DFT results

- gas-phase dissociative ionization e⁻ + IrMeF2 → IrMeF⁺ (rearranged) + F + 2 e⁻: CCSD(T)//ωB97X-D3(BJ) (remark: not checked against measurements) thermochemical reaction threshold ΔE(0 K) 12.93 eV
- hydroxylated (101) surface of α-cristobalite SiO2 with 4.9 single silanol groups nm⁻², etch step (*NH)2(*O)SiF + H2O(g) → (*NH)(*O)SiF(OH) + *NH2 (H2O breaking the Si-N back bond; NH in place of two of the site's O neighbours), cell area 1.63 nm²: ωB97M-V//r2SCAN+rVV10 (remark: not checked against measurements) E_ads of the reactant prior to reaction (more negative = stronger binding) -0.60 eV, reaction energy from the separated reactants to the product -0.05 eV